First-principles data

Within vdW-DF-cx, TiNbO<sub>4</sub> (space group Cmmm, No. 65) is found to have a volume of 11 Å³ per atom.